DFT results

Calculations on ScSiO2(PO4) (space group P1, no. 1) with PBE0 yield a computed smallest direct gap of 7.85 eV and a theoretical density of 2.43 g/cm3.
Calculations on SrCu4P2 (space group R-3m) with DFT-r2SCAN yield a B0 of 97 GPa.